RuAl3 (P4_2/mnm, #136) | HSE06 (remark: doubtful: two programs disagree under PBEsol) | refractive index at 589 nm: 4.356 | extinction coefficient at 589 nm: 1.187
Pt2BiSbAs2 (P2_1, #4) | r²SCAN (remark: doubtful) | refractive index at 589 nm: 4.986
In2AlAsSb2 (P1, #1) | r²SCAN (remark: doubtful) | refractive index at 589 nm: 4.250
LiRhSe2 (P-3m1) | MGGAC (remark: doubtful: the k-mesh, or the interpolation on it, may be too coarse) | refractive index at 589 nm: 3.575 | extinction coefficient at 193 nm: 1.194
Rb2Cs2Au8As3P (C222, #21) | r²SCAN (remark: doubtful) | refractive index at 589 nm: 3.000
AuCuSn (P4/nmm, #129) | r²SCAN | refractive index at 589 nm: 2.056 | extinction coefficient at 589 nm: 5.105 | extinction coefficient at 193 nm: 1.779
Mg2ZrAg2Ga2 (C2/m, #12) | PBEsol (remark: doubtful) | refractive index at 589 nm: 3.776
InAg6Ga (P4/mmm, #123) | MS-PBEl (remark: doubtful) | refractive index at 589 nm: 0.717 | extinction coefficient at 193 nm: 1.522